Simulation summary

orthorhombic Nb₃Ni₂Ta (space group #38)
functional: MACE-MPA-0 (machine-learned potential)
volume: 15.7 Å³/atom